YMgAuO3 (space group P3) | r2SCAN meta-GGA | formation energy -2.54 eV/atom
titanium(III) borate (TiBO3) (space group C2/c), double counting: following, bands: pbesol, kelvin: 600 | PBEsol+DMFT at 600 K | proportion of the DMFT states at the poorer bandgap edge belonging to one kind of magnetic ion 93 %
Hf2O3Se (space group P-1) | r2SCAN+rVV10 | density ρ 9.19 g/cm^3 | decomposition energy (negative if stable) 76 meV/atom | energy of cohesion 7.31 eV/atom
AcThPaO6 (space group Imm2) | r2SCAN meta-GGA | theoretical band gap 3.37 eV
C3HBN (space group P-3m1) | r2SCAN+rVV10 | formation energy -0.49 eV/atom
Sr2Mg3ZnP4 (space group P3m1), (0001) slab | r2SCAN meta-GGA | surface energy per unit area 0.73 J m-2
Cu5Te2F (space group P4/mmm) | r2SCAN+rVV10 | density ρ 8.01 g/cm^3 | decomposition energy (negative if stable) 148 meV/atom | energy of cohesion 3.57 eV/atom | DOS(E_F) 0.29 per eV per atom
AgAlTi2O6 (space group C2/m) | r2SCAN meta-GGA | density ρ 4.96 g/cm^3 | decomposition energy (negative if stable) 48 meV/atom | energy of cohesion 6.11 eV/atom
Hf3N4 (space group Fd-3m) | r2SCAN meta-GGA | density ρ 10.63 g/cm^3 | energy of cohesion 7.32 eV/atom [expt.: Hf3N4 (cubic (c-Hf3N4), I-43d): density = 13.06 g/cm³]
NaFeAlH6 (space group P312) | r2SCAN meta-GGA | formation energy -0.20 eV/atom
Cu6ZnSn (space group P2_1/m) | r2SCAN meta-GGA | density ρ 9.06 g/cm^3 | decomposition energy (negative if stable) 33 meV/atom | energy of cohesion 3.52 eV/atom | DOS(E_F) 0.29 per eV per atom
CaAu3BiF2 (space group P2_1/m) | r2SCAN meta-GGA | density ρ 10.91 g/cm^3 | decomposition energy (negative if stable) 60 meV/atom | energy of cohesion 4.10 eV/atom | DOS(E_F) 0.18 per eV per atom